Computed values

pristine platinum (111) substrate, C atom (in C2H6N; bonded to 3 H and N; one of 2 alike) of the adsorbed product of the step Hf(NMe2)4 → Hf(NMe2)3* + NMe2*, surface coverage 0.94 nm⁻²
functional: RPBE ΔSCF on r2SCAN+rVV10 geometries
remark: not checked against measurements; the program warned about the relaxation's electronic state; the product may have lower forms
core-level C 1s binding-energy shift (relative to C bonded to 3 H and N in gaseous Hf(NMe2)4, a mean over 8 such atoms, after adding the adsorbate-free surface's work function): -0.46 eV

(101) face of alpha-cristobalite SiO2 carrying 4.9 hydroxyls per square nanometre as single silanols, C atom (in a molecule with no bond to the surface; bonded to H, 2 C and Ru; one of 5 alike) of intact adsorbed (2,4-dimethylpentadienyl)(ethylcyclopentadienyl)ruthenium, surface coverage 0.61 nm⁻²
functional: r2SCAN ΔSCF on r2SCAN+rVV10 geometries
remark: not checked against measurements
core-level C 1s binding-energy shift (relative to C bonded to H, 2 C and Ru in gaseous Ru(EtCp)(dmpd), a mean over 5 such atoms): 0.34 eV
initial-state part of the C 1s shift (relative to C bonded to H, 2 C and Ru in gaseous Ru(EtCp)(dmpd), a mean over 5 such atoms): 0.85 eV
final-state (screening) part of the C 1s shift (relative to C bonded to H, 2 C and Ru in gaseous Ru(EtCp)(dmpd), a mean over 5 such atoms): -0.51 eV

nitrided SiO2 on the polar faces of 4H-SiC, C atom (bonded to 4 Si at 1.79 to 1.86 Å; 2.7 Å from the defect's centre; 1.6 Å into the 4H-SiC from the interface at the Si face (0001) of 4H-SiC) at interstitial H (charge 0; spin moment 1 μB; 1.1 Å into the amorphous SiO2 from the interface at the Si face (0001) of 4H-SiC) in a stack
functional: PBEsol ΔSCF on HSE06 geometries
remark: atoms' shifts narrowly missed their lab check; one small model of the interface; the mean of any spin-split line
C 1s BE shift (reference: mean peak position inside defect-free 4H-SiC): -0.68 eV

pristine ruthenium (0001) substrate, C atom (bonded to H and 2 C; one of 2 alike) of intact adsorbed PhSH, surface coverage 0.99 nm⁻²
functional: PBEsol ΔSCF on r2SCAN+rVV10 geometries
remark: not checked against measurements; at best metastable, as a reacted form is lower
core-level C 1s binding-energy shift (relative to C bonded to H and 2 C in gaseous PhSH, a mean over 2 such atoms, after adding the adsorbate-free surface's work function): -0.45 eV

hydroxylated anatase TiO2(001), with 4.7 terminal OH per nm², C atom (in C2H8NOTi; bonded to 3 H and N; one of 2 alike) of the adsorbed product of the step (O)2Ti(NMe2)2* + H2O → (O)2Ti(NMe2)(OH)* + HNMe2 (earlier: Ti(NMe2)4 binds at O-H and loses NMe2 as HNMe2, then the grafted group loses NMe2 as HNMe2 to another O-H), coverage 0.78 per nm²
functional: r2SCAN ΔSCF on r2SCAN+rVV10 geometries
remark: not checked against measurements; the real surface's full reconstruction is left out; one NMe2 had taken a further hydrogen beforehand, which the equation doesn't show; the product may have lower forms
core-level C 1s binding-energy shift relative to C bonded to 3 H and N in gaseous Ti(NMe2)4, a mean over 8 such atoms: 1.32 eV
initial-state part of the C 1s shift (relative to C bonded to 3 H and N in gaseous Ti(NMe2)4, a mean over 8 such atoms): 2.02 eV
final-state (screening) part of the C 1s shift (relative to C bonded to 3 H and N in gaseous Ti(NMe2)4, a mean over 8 such atoms): -0.70 eV

bare monoclinic HfO2(001), C atom (in C3H7O; bonded to 3 H and C; one of 2 alike) of reacted iPrOH (split into C3H7O (on Hf) and H (on O)), coverage 0.95 per nm²
functional: PBEsol ΔSCF on r2SCAN+rVV10 geometries
remark: not checked against measurements; the surface is metastable, as it has a lower form; other products may be lower
C 1s CLS referenced to C bonded to 3 H and C in the free iPrOH molecule, mean of 2 such atoms: -0.65 eV

InGaZnO4 (amorphous, 6.9 surface OH per nm²), C atom (in C2H5Al; bonded to 2 H, C and Al) of the adsorbed product of the step O-H* + O-AlEt2* → (O)2AlEt* + C2H6 (earlier: AlEt3 monomer binds at O-H and loses Et as C2H6), surface coverage 0.86 nm⁻²
functional: PBEsol ΔSCF on r2SCAN+rVV10 geometries
remark: not checked against measurements; one small patch, and a learned potential made the glass; the surface is metastable, as it has a lower form; the product may have lower forms
C 1s core-level shift vs. C bonded to 2 H, C and Al in gas-phase Al(C2H5)3: -1.62 eV

pristine tungsten (110) substrate, C atom (bonded to 3 H and Pt, and to W of the surface) of intact adsorbed Pt(MeCp)Me3, surface coverage 0.88 nm⁻²
functional: RPBE ΔSCF on r2SCAN+rVV10 geometries
remark: not checked against measurements; partly dissociated, with a bond stretched by over 18%; at best metastable, as a reacted form is lower
C 1s binding energy plus the adsorbate-free surface's work function, minus the 1s binding energy of C bonded to 3 H and Pt in gas-phase Pt(MeCp)Me3: -0.95 eV

bare monoclinic-phase ZrO2 (-111) substrate, C atom (bonded to 3 H and N; one of 4 alike) of intact adsorbed Zr(NEtMe)4, surface coverage 0.75 nm⁻²
functional: HSE06 ΔSCF on r2SCAN+rVV10 geometries
remark: not checked against measurements
C 1s core-level shift (CLS) vs. gas-phase Zr(NEtMe)4 C bonded to 3 H and N, mean of 4 alike atoms: -0.69 eV

Ge(100)-2×1 surface saturated with H–Ge–Ge–OH dimers, all oriented the same way within a row, C atom (in C2H5; bonded to 3 H and C) of reacted ZnEt2 (split into C2H6OZn (with OH from the slab, on O) and C2H5 (on Ge)), surface coverage 0.78 nm⁻²
functional: HSE06 ΔSCF on r2SCAN+rVV10 geometries
remark: not checked against measurements; other products may be lower
C 1s XPS binding-energy shift relative to C bonded to 3 H and C in gaseous diethylzinc (DEZ): -1.16 eV

pristine β-Si3N4(0001), C atom (in C4H10AlO; bonded to 3 H and C; one of 2 alike) of the adsorbed product of the step AlMe2(OiPr) → AlMe(OiPr)* + Me*, surface coverage 0.67 nm⁻²
functional: r2SCAN ΔSCF on r2SCAN+rVV10 geometries
remark: not checked against measurements; the surface is metastable, as it has a lower form; the product may have lower forms
carbon 1s core-electron binding energy shift (ΔCEBE) relative to C bonded to 3 H and one C in gaseous (CH3)2AlOCH(CH3)2: 0.32 eV
initial-state part of the C 1s shift (relative to C bonded to 3 H and C in gaseous AlMe2(OiPr)): 1.27 eV
core-hole screening contribution to the C 1s shift relative to C bonded to 3 H and C in gaseous dimethylaluminium isopropoxide: -0.95 eV

bare Cu2O(111) surface, C atom (in C3H9Si; bonded to 3 H and Si; one of 3 alike) of reacted SiHMe3 (split into C3H9Si (on O) and OH (with O from the slab, with no bond to the surface)), surface coverage 0.81 nm⁻²
functional: r2SCAN ΔSCF on r2SCAN+rVV10 geometries
remark: not checked against measurements; another termination may be more stable; the surface is metastable, as it has a lower form; includes a rearrangement of the slab; other products may be lower
core-level C 1s binding-energy shift (relative to C bonded to 3 H and Si in gaseous SiHMe3): -0.46 eV
initial-state part of the C 1s shift (relative to C bonded to 3 H and Si in gaseous SiHMe3): 0.96 eV
final-state (screening) part of the C 1s shift (relative to C bonded to 3 H and Si in gaseous SiHMe3): -1.42 eV